DFT results

PBEsol predicts that a neutral Sc-on-Mg antisite defect (Sc<sub>Mg</sub>) in orthorhombic MgScB<sub>4</sub> in Pmmm (24-atom cell) has a density of electronic states g(E) within roughly 0.4 eV on either side of the Fermi level of 0.235 states/eV per atom.
SCC-DFTB (tight binding) predicts that a neutral monovacancy (Va<sub>Ag</sub>) (site 1 of 2) in 4H hexagonal Ag (36-atom cell) has a density of electronic states g(E) within roughly 0.4 eV on either side of the Fermi level of 0.347 states/eV per atom.
PBEsol gives a Hf dopant on a Zr site (Hf<sub>Zr</sub>) (site 3 of 3) in monoclinic ordered Zr<sub>0.5</sub>Ti<sub>0.5</sub>N in P2/m (25% Hf) a density of electronic states g(E) within roughly 0.4 eV on either side of the Fermi level of 0.374 states/eV per atom.
optB88-vdW predicts that orthorhombic Sn<sub>2</sub>PbCdSeTe<sub>3</sub> in Pmmm has a density of electronic states g(E) within roughly 0.4 eV on either side of the Fermi level of 0.136 states/eV per atom.
PBE gives a neutral vacant B site (Va<sub>B</sub>) in AlB2-type NbB<sub>2</sub> in P6/mmm (24-atom cell) a density of electronic states g(E) within roughly 0.4 eV on either side of the Fermi level of 0.272 states/eV per atom.
PBE predicts that orthorhombic ordered Co<sub>2</sub>Hf<sub>0.5</sub>Zr<sub>0.5</sub>Si<sub>2</sub> in Cmmm has a density of electronic states g(E) within roughly 0.4 eV on either side of the Fermi level of 0.583 states/eV per atom, a G<sub>Hill</sub> of 108.6 GPa and an aggregate Young's modulus Y (VRH) of 273.2 GPa.
PBEsol predicts that an isolated sheet of YCBr has a density of electronic states g(E) within roughly 0.4 eV on either side of the Fermi level of 0.244 states/eV per atom.
PBEsol gives a Co dopant on a Fe site (Co<sub>Fe</sub>) in orthorhombic FeTe<sub>2</sub> (12.5% Co) (remark: doubtful) a density of electronic states g(E) within roughly 0.4 eV on either side of the Fermi level of 0.399 states/eV per atom.